{"formula": "cubic InAuLi2", "sg": "F-43m", "case": "(110) single crystal, transport along [1-10], fully diffuse surface scattering (p = 0)", "xc": "r²SCAN + a Boltzmann size-effect model", "remark": "not checked against measurements; its bulk resistivity comes from a calculation that missed its lab check", "295 K resistivity of a square nanowire, 5 nm × 5 nm cross-section [μΩ·cm]": 28.8, "295 K resistivity of a square nanowire, 10 nm × 10 nm cross-section [μΩ·cm]": 18.5, "295 K resistivity of a square nanowire, 20 nm × 20 nm cross-section [μΩ·cm]": 13.4}